## a-HfO₂ slab with 6.7 surface OH per nm², reaction O-[C4H12NSi]* + HfI4 → O-HfI3* + [C4H12NSi]I at a full inhibitor layer of bis(dimethylamino)dimethylsilane (bound by SiMe2(NMe2)2 + H* → SiC4H12N* + C2H7N; 1.7 per nm²), 1.19 nm² surface unit cell
r2SCAN+rVV10 results
remark: an unconfirmed saddle; one patch of a glass that a learned potential made
Si–I distance of the forming or breaking bond in the activated complex: 2.84 angstrom
Hf–O distance of the forming or breaking bond in the activated complex: 1.97 angstrom
Si–O distance of the forming or breaking bond in the activated complex: 2.17 angstrom
Hf–I distance of the forming or breaking bond in the activated complex: 2.86 angstrom